According to r2SCAN+rVV10, a single O adatom on Ir(111) has a shortest distance to an Ir atom at the most stable adsorption site of 2.04 Å, an elevation above the unadsorbed surface's outermost atom at the energetically lowest site of 1.33 Å, a Bader charge at the most stable site of -0.81 e, an adatom local spin magnetic moment, magnitude, by Hirshfeld analysis at the energetically most favourable site of 0.00 μB and a ΔE_hcp-fcc of 0.176 eV.